DFT results

| Crystal | Space group | Case | Theory | Remark | Result |
|---|---|---|---|---|---|
| CdKSb | P6_3/mmc, No. 194 | - | r²SCAN+rVV10 | - | calculated Kane parameter E_p for the transition across the lowest direct bandgap 11.13 eV |
| dipotassium ditelluride | P6_3/mmc, No. 194 | - | r2SCAN | - | calculated Kane parameter E_p for the transition across the lowest direct bandgap 0.82 eV |
| CaLi4Sn4Te7 | P2_1/m, No. 11 | - | r²SCAN+rVV10 | - | calculated Kane parameter E_p for the transition across the lowest direct bandgap 0.28 eV |
| CaI2Li2Te | R3m, No. 160 | - | r²SCAN+rVV10 | - | calculated Kane parameter E_p for the transition across the lowest direct bandgap 2.31 eV |
| BeCaN2Zn | Fmmm, No. 69 | - | r2SCAN | - | calculated Kane parameter E_p for the transition across the lowest direct bandgap 0.01 eV |
| ordered In0.5Al0.5Sb | R3m, No. 160 | - | r²SCAN+rVV10 | - | calculated Kane parameter E_p for the transition across the lowest direct bandgap 10.05 eV; calculated blueshift of the optical absorption onset from the electronic band gap 0.16 eV |
| β-zirconium chloronitride | - | - | r²SCAN+D4 | - | calculated Kane parameter E_p for the transition across the lowest direct bandgap 0.03 eV |
| CsPt2S3 | R-3m, No. 166 | - | r²SCAN+rVV10 | - | calculated Kane parameter E_p for the transition across the lowest direct bandgap 0.24 eV; calculated blueshift of the optical absorption onset from the electronic band gap 0.07 eV |
| Ba2I2O2Zn | C2/m, No. 12 | gap: HSE06, wavelength: 589, thickness: 500 | r²SCAN+rVV10 | - | calculated Kane parameter E_p for the transition across the lowest direct bandgap 5.67 eV |
| As4SiSr4 | I-42m, No. 121 | - | r²SCAN+rVV10 | - | calculated Kane parameter E_p for the transition across the lowest direct bandgap 0.84 eV; calculated blueshift of the optical absorption onset from the electronic band gap 0.21 eV |
| AgCa2Cl2P | P6_3/mmc, No. 194 | - | r²SCAN+rVV10 | - | calculated Kane parameter E_p for the transition across the lowest direct bandgap 5.37 eV |
| HgSe3Si | I-42d, No. 122 | - | r²SCAN+rVV10 | - | calculated Kane parameter E_p for the transition across the lowest direct bandgap 5.50 eV; calculated blueshift of the optical absorption onset from the electronic band gap 0.15 eV |
| Ba3NaSbSn | Pmn2_1, No. 31 | gap: G0W0, wavelength: 1064, thickness: 500 | r²SCAN+rVV10 | - | calculated Kane parameter E_p for the transition across the lowest direct bandgap 0.99 eV |
| As2PtRb2 | Cmcm, No. 63 | - | r²SCAN+rVV10 | - | calculated Kane parameter E_p for the transition across the lowest direct bandgap 0.00 eV; calculated blueshift of the optical absorption onset from the electronic band gap 0.73 eV |
| AlCOSc | R-3m, No. 166 | - | r²SCAN+rVV10 | - | calculated Kane parameter E_p for the transition across the lowest direct bandgap 0.07 eV |
| GeAs2 | Pmc21 | - | r2SCAN | - | calculated Kane parameter E_p for the transition across the lowest direct bandgap 0.44 eV; calculated blueshift of the optical absorption onset from the electronic band gap 0.24 eV |
| monoclinic indium(II) selenide | C2/m, No. 12 | - | r2SCAN | - | calculated Kane parameter E_p for the transition across the lowest direct bandgap 2.86 eV; calculated blueshift of the optical absorption onset from the electronic band gap 0.40 eV |
| As5Ge2InZn2 | C222_1, No. 20 | - | r²SCAN+rVV10 | - | calculated Kane parameter E_p for the transition across the lowest direct bandgap 9.40 eV |
| LiMgSb | P63mc | - | r²SCAN+rVV10 | - | calculated Kane parameter E_p for the transition across the lowest direct bandgap 6.61 eV; calculated blueshift of the optical absorption onset from the electronic band gap 0.69 eV |
| bismuth selenide iodide | Pnma, No. 62 | - | r²SCAN+rVV10 | - | calculated Kane parameter E_p for the transition across the lowest direct bandgap 0.91 eV; calculated blueshift of the optical absorption onset from the electronic band gap 0.07 eV |
| Ag2AsS4Tm | P2, No. 3 | gap: HSE06, wavelength: 589, thickness: 500 | PBE | 4f levels left out | calculated Kane parameter E_p for the transition across the lowest direct bandgap 0.61 eV |
| BaHgSTe | Cmc2_1, No. 36 | - | r2SCAN | - | calculated Kane parameter E_p for the transition across the lowest direct bandgap 2.84 eV; calculated blueshift of the optical absorption onset from the electronic band gap 0.03 eV |
| O11Sb8 | Imm2, No. 44 | - | r2SCAN | - | calculated Kane parameter E_p for the transition across the lowest direct bandgap 0.10 eV |
| AsPSiZn | I2_12_12_1, No. 24 | - | r²SCAN+rVV10 | - | calculated Kane parameter E_p for the transition across the lowest direct bandgap 0.02 eV |